compound; symmetry; method; result
Zr5PdSb3; P63/mcm; DFT-r2SCAN; "average net Bader charge per Zr atom 1.21 e; average net Bader charge per Pd atom -1.33 e; average net Bader charge per Sb atom -1.57 e"
Sr2GeSi2; C2/m; DFT-r2SCAN; "average net Bader charge per Sr atom 1.34 e; average net Bader charge per Ge atom -0.90 e; average net Bader charge per Si atom -0.89 e"
HfAg2Zn9; R-3m; DFT-r2SCAN; "average net Bader charge per Hf atom 1.44 e; average net Bader charge per Ag atom -0.15 e; average net Bader charge per Zn atom -0.13 e"
Ca2Ni2Zn3; C2/m; DFT-r2SCAN; "average net Bader charge per Ca atom 1.32 e; average net Bader charge per Ni atom -0.81 e; average net Bader charge per Zn atom -0.34 e"
AgZn2BO4; I-42m; DFT-r2SCAN; "average net Bader charge per Ag atom 0.59 e; average net Bader charge per Zn atom 1.30 e; average net Bader charge per B atom 2.42 e; average net Bader charge per O atom -1.40 e"
La3Cu2Zn; P4/mmm; DFT-r2SCAN; "average net Bader charge per La atom 1.18 e; average net Bader charge per Cu atom -1.22 e; average net Bader charge per Zn atom -1.11 e"
Sr3In3Ga8; Immm; DFT-r2SCAN; "average net Bader charge per Sr atom 1.34 e; average net Bader charge per In atom -0.21 e; average net Bader charge per Ga atom -0.43 e"
Au5Al2Sn2; P-1; DFT-r2SCAN; "average net Bader charge per Au atom -1.06 e; average net Bader charge per Al atom 1.93 e; average net Bader charge per Sn atom 0.71 e"
Hf4Pd15In; P4/mmm; DFT-r2SCAN; "average net Bader charge per Hf atom 1.84 e; average net Bader charge per Pd atom -0.55 e; average net Bader charge per In atom 0.81 e"
Lu2Rh3Cd; P-3m1; DFT-r2SCAN; "average net Bader charge per Lu atom 1.57 e; average net Bader charge per Rh atom -1.09 e; average net Bader charge per Cd atom 0.13 e"
Ti4VFe; C2/m; DFT-r2SCAN; "average net Bader charge per Ti atom 0.66 e; average net Bader charge per V atom -0.65 e; average net Bader charge per Fe atom -1.98 e"
Eu6AsO12; R-3; DFT-r2SCAN; "average net Bader charge per Eu atom 2.08 e; average net Bader charge per As atom 2.80 e; average net Bader charge per O atom -1.27 e"
La2FeSn4; Amm2; DFT-r2SCAN; "average net Bader charge per La atom 1.43 e; average net Bader charge per Fe atom -0.15 e; average net Bader charge per Sn atom -0.68 e"
Au4BiSb3; Pm-3m; DFT-r2SCAN; "average net Bader charge per Au atom -0.57 e; average net Bader charge per Bi atom 0.67 e; average net Bader charge per Sb atom 0.53 e"
CsBa2PuO5; Immm; r2SCAN+U; "average net Bader charge per Cs atom 0.83 e; average net Bader charge per Ba atom 1.54 e; average net Bader charge per Pu atom 2.53 e; average net Bader charge per O atom -1.29 e"
CeNi4Cd; F-43m; DFT-r2SCAN; "average net Bader charge per Ce atom 1.32 e; average net Bader charge per Ni atom -0.36 e; average net Bader charge per Cd atom 0.11 e"